Calculated properties

Calculations on orthorhombic Al<sub>8</sub>Rh<sub>7</sub>Co (space group No. 65) (middle pair) with optB88-vdW yield a density of states within about 0.4 eV of the Fermi level of 0.366 states/eV per atom.
With r²SCAN+SOC, we obtain for a neutral vacancy on the phosphorus sublattice (next to 2 La and 4 Y) in tetragonal YLaP<sub>2</sub> (space group No. 123) (32-atom cell) a density of states within about 0.4 eV of the Fermi level of 0.241 states/eV per atom.
Calculations on a substitutional bismuth impurity at the manganese site in tetragonal AlMn (space group No. 123) (6.25% Bi) with hybrid DFT (HSE06) yield a density of states within about 0.4 eV of the Fermi level of 0.391 states/eV per atom, a spin polarisation near the Fermi level of -24.13 %, a net spin moment of the cell of 56.3 μB and a largest spin moment on one atom of 4.169 μB.
Calculations on Pb substituting for In (site 1 of 2) in Sr9In3O2 (space group P-3) (1 in 9) with WC yield a density of states within about 0.4 eV of the Fermi level of 0.756 states/eV per atom.
Calculations on a substitutional aluminum impurity at the tin site (site 1 of 2) in trigonal SnPbMgS<sub>3</sub> (space group No. 156) (1 in 8) with DFT-PBEsol yield a density of states within about 0.4 eV of the Fermi level of 0.111 states/eV per atom.
With hybrid DFT (HSE06), we obtain for a neutral vacancy on the indium sublattice (site 2 of 4) in orthorhombic In<sub>7</sub>As<sub>5</sub>Sb<sub>2</sub> (space group No. 71) (28-atom cell) a density of states within about 0.4 eV of the Fermi level of 0.484 states/eV per atom.
Calculations on tetragonal Ca<sub>6</sub>As<sub>3</sub>O<sub>2</sub> (space group No. 139) with hybrid DFT (HSE06) yield a density of states within about 0.4 eV of the Fermi level of 0.443 states/eV per atom.
With DFT (r2SCAN), we obtain for a substitutional zirconium impurity at the yttrium site (next to 2 C and 1 N) in rhombohedral Y<sub>8</sub>C<sub>3</sub>NSe<sub>4</sub> (space group No. 166) (3.12% Zr) a density of states within about 0.4 eV of the Fermi level of 0.194 states/eV per atom.
Calculations on a neutral vacancy on the silver sublattice (5-fold site) in tetragonal Sn<sub>4</sub>AlAg<sub>3</sub>Sr<sub>2</sub> (space group No. 115) (30-atom cell) with BEEF-vdW yield a density of states within about 0.4 eV of the Fermi level of 0.327 states/eV per atom.
With DFT (LDA), we obtain for a neutral palladium-on-indium antisite defect (next to 5 In and 6 Pd) in monoclinic InPd (space group No. 12) (30-atom cell) a density of states within about 0.4 eV of the Fermi level of 0.401 states/eV per atom.
Calculations on monoclinic HgLi<sub>4</sub>Hf (space group No. 12) with hybrid DFT (HSE06) yield a density of states within about 0.4 eV of the Fermi level of 0.466 states/eV per atom.
Calculations on a substitutional germanium impurity at the arsenic site in cubic Ba<sub>4</sub>As (space group No. 221) (25% Ge) with DFT-PBEsol (remark: doubtful) yield a density of states within about 0.4 eV of the Fermi level of 1.298 states/eV per atom.
With DFT (r2SCAN), we obtain for PdHF6 (space group C2/m) a density of states within about 0.4 eV of the Fermi level of 0.656 states/eV per atom.
With DFT (r2SCAN), we obtain for Hf substituting for Y (5-fold site) in Y4C5 (space group Pbam) (1 in 16) (remark: doubtful: the cells may differ in a second way, such as a distortion that only some of them made, so their differences needn't come from the stated change) a density of states within about 0.4 eV of the Fermi level of 0.288 states/eV per atom.
With HISS, we obtain for monoclinic AlAg<sub>2</sub>Te<sub>3</sub> (space group No. 9) a density of states within about 0.4 eV of the Fermi level of 0.431 states/eV per atom.
Calculations on triclinic Hg<sub>4</sub>Mg<sub>3</sub>CaAs<sub>4</sub> (space group No. 1) with DFT-PBEsol yield a density of states within about 0.4 eV of the Fermi level of 0.113 states/eV per atom.